Computed values

According to r²SCAN, Pd₇Pt (space group Fm-3m) has a modulus of the Pd atomic spin moment with SO coupling of 0.34 μ_B, a modulus of the Pt atomic spin moment with SO coupling of 0.32 μ_B and a net spin magnetic moment including spin–orbit interaction of 2.56 μB per formula unit.
At the r2SCAN+U level, HfGeMoO₆ (space group P4₂nm) shows a modulus of the Mo atomic spin moment with SO coupling of 1.12 μ_B.
At the r²SCAN level, Cu3Zn3Te2O12 (space group I213) shows a modulus of the Cu atomic spin moment with SO coupling of 0.68 μ_B.
According to r2SCAN+U, Ba₂FeTeO₆ (space group C2/m) has a modulus of the Fe atomic spin moment with SO coupling of 3.39 μ_B.
According to r²SCAN, Ti6Mn5Ir (space group Immm) has a modulus of the Ti atomic spin moment with SO coupling of 0.61 μ_B and a net spin magnetic moment including spin–orbit interaction of 3.19 μB per formula unit.
At the r²SCAN level, Pd6PtZn (space group P4/mmm) shows a modulus of the Pt atomic spin moment with SO coupling of 0.00 μ_B and a net spin magnetic moment including spin–orbit interaction of 0.00 μB per formula unit.
According to r2SCAN+rVV10, Np₂SnCl₈ (space group C2/m) has a modulus of the Np atomic spin moment with SO coupling of 3.56 μ_B and a net spin magnetic moment including spin–orbit interaction of 7.76 μB per formula unit.
According to r²SCAN, Ac₂Mn₂O₃Se₂ (space group I4/mmm) has a modulus of the Mn atomic spin moment with SO coupling of 3.98 μ_B.
According to r²SCAN, TiTa2Sn (space group Cmcm) has a modulus of the Ti atomic spin moment with SO coupling of 0.57 μ_B.
According to r2SCAN+rVV10, RbCu₂OsCl₈ (space group P-1) has a modulus of the Cu atomic spin moment with SO coupling of 0.31 μ_B and a modulus of the Os atomic spin moment with SO coupling of 1.11 μ_B.
According to r²SCAN, MnIr₅Ga₄ (space group P4/mmm) has a modulus of the Mn atomic spin moment with SO coupling of 3.91 μ_B.
At the r2SCAN+U level, RbLiUBr₅ (space group C2/c) shows a modulus of the U atomic spin moment with SO coupling of 2.68 μ_B and a net spin magnetic moment including spin–orbit interaction of 2.90 μB per formula unit.
According to r²SCAN, Hf₄CoZn₃ (space group P4/mmm) has a modulus of the Co atomic spin moment with SO coupling of 1.57 μ_B and a net spin magnetic moment including spin–orbit interaction of 1.27 μB per formula unit.
At the r2SCAN+rVV10 level, Tl2Zn2CrSe4 (space group C2/m) shows a modulus of the Cr atomic spin moment with SO coupling of 3.56 μ_B.
According to r2SCAN+U+rVV10, Li₆TiI₈ (space group R-3m) has a modulus of the Ti atomic spin moment with SO coupling of 1.71 μ_B.
At the r²SCAN level, NpH₃ (space group Cmc2₁) shows a modulus of the Np atomic spin moment with SO coupling of 3.01 μ_B and a net spin magnetic moment including spin–orbit interaction of 1.29 μB per formula unit.
At the r²SCAN level, TaMnPt₂ (space group I4/mmm) shows a modulus of the Ta atomic spin moment with SO coupling of 0.50 μ_B and a modulus of the Mn atomic spin moment with SO coupling of 3.58 μ_B.
According to r²SCAN, CaEuCu₂Sb₂ (space group P-3m1) has a modulus of the Eu atomic spin moment with SO coupling of 6.85 μ_B and a net spin magnetic moment including spin–orbit interaction of 7.02 μB per formula unit.
According to r²SCAN, HfCrCo₄ (space group F-43m) has a modulus of the Hf atomic spin moment with SO coupling of 0.24 μ_B, a modulus of the Cr atomic spin moment with SO coupling of 3.24 μ_B, a modulus of the Co atomic spin moment with SO coupling of 1.81 μ_B and a net spin magnetic moment including spin–orbit interaction of 9.75 μB per formula unit.
According to r²SCAN, EuPdTl2 (space group Cmcm) has a modulus of the Eu atomic spin moment with SO coupling of 6.80 μ_B and a net spin magnetic moment including spin–orbit interaction of 7.07 μB per formula unit.
According to r2SCAN+U, Ac2NiScO6 (space group C2/m) has a modulus of the Ni atomic spin moment with SO coupling of 0.97 μ_B.
At the r²SCAN level, Rh₄Pt₅Cu (space group P4/mmm) shows a modulus of the Pt atomic spin moment with SO coupling of 0.14 μ_B and a net spin magnetic moment including spin–orbit interaction of 1.15 μB per formula unit.
At the r²SCAN level, Sc₃CoBi (space group P2₁/m) shows a modulus of the Co atomic spin moment with SO coupling of 0.29 μ_B.
According to r2SCAN+rVV10, BaUNpS₆ (space group P-31c) has a modulus of the U atomic spin moment with SO coupling of 0.14 μ_B and a modulus of the Np atomic spin moment with SO coupling of 2.69 μ_B.
At the r2SCAN+U level, PaNpVO₆ (space group P-31c) shows a modulus of the Np atomic spin moment with SO coupling of 2.57 μ_B, a modulus of the V atomic spin moment with SO coupling of 1.50 μ_B and a net spin magnetic moment including spin–orbit interaction of 4.87 μB per formula unit.
According to r2SCAN+rVV10, Cs₂CoPt₂Se₄ (space group Fmmm) has a modulus of the Co atomic spin moment with SO coupling of 1.12 μ_B.
According to r2SCAN+rVV10, Tl₃Ac₂UTe₆ (space group C2/m) has a modulus of the U atomic spin moment with SO coupling of 2.65 μ_B.
At the r2SCAN+rVV10 level, MnAuSe₂ (space group Ibam) shows a modulus of the Mn atomic spin moment with SO coupling of 3.53 μ_B.
According to r2SCAN+U+rVV10, Cr₃SeI₇ (space group P3m1) has a modulus of the Cr atomic spin moment with SO coupling of 3.12 μ_B, a modulus of the Se atomic spin moment with SO coupling of 0.26 μ_B and a net spin magnetic moment including spin–orbit interaction of 9.05 μB per formula unit.
According to r2SCAN+U, RbPuF₆ (space group R-3) has a modulus of the Pu atomic spin moment with SO coupling of 2.52 μ_B and a net spin magnetic moment including spin–orbit interaction of 2.85 μB per formula unit.
At the r²SCAN level, CuSn(BO3)2 (space group P-1) shows a modulus of the Cu atomic spin moment with SO coupling of 0.73 μ_B.
According to r²SCAN, TaVNiIr (space group Pmmm) has a modulus of the V atomic spin moment with SO coupling of 0.96 μ_B.